{"compound": "gas-phase reaction SiCl2(OH)2 → SiCl2(OH) + OH", "method": "ωB97M-V//PBE0-D3(BJ)", "remark": "not checked against measurements", "bond dissociation enthalpy at 298 K [kJ mol⁻¹]": 554.7, "reaction Gibbs free energy at 298 K and 1 bar [kJ mol⁻¹]": 503, "reaction Gibbs free energy at 500 K and 1 bar [kJ mol⁻¹]": 468, "reaction Gibbs free energy at 700 K and 1 bar [kJ mol⁻¹]": 433}
{"compound": "gaseous SnMe3(tBu)", "system": "name: (tert-butyl)trimethyltin", "method": "ωB97X-D3(BJ)", "ZPVE [eV]": 6.255}
{"compound": "gas-phase reaction Y(iPr-amd)3 → Y(iPr-amd)2 + iPr-amd", "system": "iPr-amd: N,N'-diisopropylacetamidinato", "method": "a collision-limit estimate on ωB97M-V//PBE0-D3(BJ)", "remark": "not checked against measurements; the functionals disagree widely", "upper bound on log10(k∞/s⁻¹) at 200 °C": -35.2, "upper bound on log10(k∞/s⁻¹) at 300 °C": -25.2, "upper bound on log10(k∞/s⁻¹) at 400 °C": -18.2}
{"compound": "gaseous Pd(PF3)2⁻", "system": "doublet, anion of: bis(trifluorophosphine)palladium", "method": "ωB97X-D3(BJ)", "ZPVE [eV]": 0.515}